{"formula": "NiSb2", "sg": "Pnnm, #58", "case": "neutral Sb-site vacancy (V_Sb), 24-site supercell", "xc": "SCAN", "D(E) averaged from about 0.4 eV below to about 0.4 eV above E_F [states/eV per atom]": 0.459}
{"formula": "Ta2Si", "sg": "Fm-3m, #225", "xc": "PW91", "D(E) averaged from about 0.4 eV below to about 0.4 eV above E_F [states/eV per atom]": 0.670}
{"formula": "Si4C3Ge", "sg": "Amm2, #38", "xc": "r²SCAN+SOC", "D(E) averaged from about 0.4 eV below to about 0.4 eV above E_F [states/eV per atom]": 0.094}
{"formula": "WB", "sg": "C2/c, #15", "xc": "vdW-DF-C09", "D(E) averaged from about 0.4 eV below to about 0.4 eV above E_F [states/eV per atom]": 0.305}
{"formula": "Hf5CN4", "sg": "R-3m", "case": "O substituting for N (site 1 of 2), 25% O", "xc": "GGA-PBE", "D(E) averaged from about 0.4 eV below to about 0.4 eV above E_F [states/eV per atom]": 0.312}
{"formula": "TiBeB", "sg": "P-6m2, #187", "xc": "GGA-PBE", "D(E) averaged from about 0.4 eV below to about 0.4 eV above E_F [states/eV per atom]": 0.432}
{"formula": "ZrTiCN", "sg": "R3m, #160", "case": "Sn on the Ti site (Sn_Ti), dopant: Sn, 25%", "xc": "r2SCAN meta-GGA", "D(E) averaged from about 0.4 eV below to about 0.4 eV above E_F [states/eV per atom]": 0.306}
{"formula": "GaIr4Mg2Sb", "sg": "R-3m, #166", "xc": "GGA-PBE", "remark": "doubtful", "D(E) averaged from about 0.4 eV below to about 0.4 eV above E_F [states/eV per atom]": 0.391}